DFT results

Compound, Symmetry, Case, Method, Remark, Result
interstitial N at the asymmetric 52.2° grain boundary (3 -4 0)/(2 -11 10) (Σ75) in bcc Mo, -, "site ranked 47 of 147 from the most stable by a learned potential, 0.67 solute atoms per nm²", DFT-r2SCAN, not checked against measurements, segregation energy from its most stable site in bulk Mo (negative if bound) -1.37 eV
gas-phase MgFCl fragmenting into MgCl and atomic fluorine, -, -, PBE0-D3(BJ)//ωB97X-D3(BJ), not checked against measurements, bond dissociation energy at 0 K 5.72 eV
an isolated pair of neutral Nb and Lu atoms, -, "lowest electronic state found, spin-unrestricted", scalar-relativistic Hartree-Fock, unlike r2SCAN's, net number of unpaired spins (1.4 Å apart) 2; net number of unpaired spins (1.5 Å apart) 2; net number of unpaired spins (1.6 Å apart) 2; net number of unpaired spins (1.8 Å apart) 2; net number of unpaired spins (2 Å apart) 6; net number of unpaired spins (2.2 Å apart) 6
amorphous HfO2 with 6.7 OH per nm², -, "reaction [C5H13O2Si]* + Ru(tmm)(CO)3 → [C5H13O2Si]Ru(tmm)(CO)2* + CO (Ru(tmm)(CO)3 = tricarbonyl(trimethylenemethane)ruthenium) at a full inhibitor layer of trimethoxy(propyl)silane (bound by Si(nPr)(OMe)3 + H* → SiC5H13O2* + CH4O; 2.5 per nm²), less one molecule per cell,, 1.19 nm² cell", HSE06-D3(BJ)//r2SCAN+rVV10, not checked against measurements; one patch of a glass that a learned potential made, reaction energy (from the separated reactants to the adsorbed products) 0.62 eV; reaction energy (from the separated reactants to the separated products) 0.81 eV
gaseous PbOCl, -, name: chlorooxolead, ωB97X-D3(BJ), -, Pb-O distance 2.096 Å; Pb-Cl distance 2.436 Å; Cl-Pb-O angle 93 degrees
amorphous indium-zinc oxide (1:2 In:Zn), -, "Zn atom (bonded to 4 O at 1.91 to 2.02 Å) (the higher in coupling of 2 such), quenched structure 1, no defects", DFT-r2SCAN, such values missed their lab check; a learned potential made the glass, quadrupole coupling C_Q of ⁶⁷Zn 30.5 MHz; field-gradient asymmetry η 0.53
gaseous HfMe⁻, -, "triplet, anion of: methylhafnium", ωB97M-V//ωB97X-D3(BJ), "the singlet is spin-contaminated, so the true gap is probably about twice this; more diffuse functions might bind the anion more; the ion is at best metastable", electronic energy of the singlet relative to the triplet 0.20 eV
"In-Ga-Zn oxide (amorphous, 10:1:1 metal atomic ratio)", -, "O atom (bonded to 3 In and 1 Zn; 2.45 Å from the defect) at an O vacancy (charge +2; the missing O was bonded to 3 In and 1 Zn; nearest metals Zn at 2.3 Å, In at 2.3 Å, In at 2.4 Å, In at 2.7 Å and Zn at 3.1 Å)", HSE06 on r2SCAN geometries, such values missed their lab check; a learned potential made the glass, quadrupole coupling C_Q of ¹⁷O -4.28 MHz
cubic GaP, -, "Vac(Ga) center, charge -2, spin 1/2, about C3v symmetry, nucleus: Ga with 4 P at 2.32 to 2.39 Å, 4.48 Å from the atom with the most spin, mean of 6 alike", DFT-HSE06, the isotropic part lacks core polarization, principal ⁶⁹Ga hyperfine value (smallest in size) -8.00 MHz; principal ⁶⁹Ga hyperfine value (middle in size) -8.47 MHz; principal ⁶⁹Ga hyperfine value (largest in size) -9.01 MHz
anatase TiO2 with 4 Al for Ti and 2 O vacancies in 12 formula units, -, "one quasi-random cell, stress-free, space group P1, the ideal anatase cell's axes a ≤ b", r2SCAN+rVV10, this method missed its lab check, soft-mode frequency along a 637 cm-1; soft-mode frequency along b 379 cm-1; soft-mode frequency along c 419 cm-1; soft-mode share of the ionic permittivity along a 0.06; soft-mode share of the ionic permittivity along b 0.13; soft-mode share of the ionic permittivity along c 0.13
Cu(111) (clean surface), -, "reaction Ru(EtCp)2 → Ru(EtCp)* + EtCp* (Ru(EtCp)2 = bis(ethylcyclopentadienyl)ruthenium) at a full inhibitor layer of 1-octanethiol (bound by OctSH → C8H17S* + ½ H2; 6.1 per nm²), surface cell area 1.48 nm², p = 10 Pa", transition-state theory on rev-vdW-DF2//r2SCAN+rVV10, "not checked against measurements; from a constrained structure, not a true saddle; the inhibitors move aside, over an unknown barrier; with estimated vibrations", log10 of the rate constant of the reaction from the adsorbed state in s⁻¹ (250 °C) -109.1
NbP, I4₁md, "free-standing wire, 0.49 nm across and running along [100],, 4 atoms per unit cell, composition Nb₂P₂", PBEsol on rescaled r2SCAN geometries, this method missed its lab check on elements' work functions; counted from a Fermi level inside its gap, work function 4.17 eV